Computed values

compound  symmetry  system  functional  remark  result
tantalum niobium molybdenum phosphide TaNbMo2P4  Pmm2  -  HSE06  -  density of states within about 0.2 eV of the Fermi level 0.327 states/eV per atom; shear modulus (Hill average) 146.1 GPa; Young's modulus (Hill average) 361.1 GPa; Poisson's ratio (Hill average) 0.236; longitudinal speed of sound in a polycrystal 7.157 km/s; transverse speed of sound in a polycrystal 4.209 km/s
AuPd4In  P3m1  on the lattice of AuAg4In  OFR2  doubtful  density of states within about 0.2 eV of the Fermi level 1.114 states/eV per atom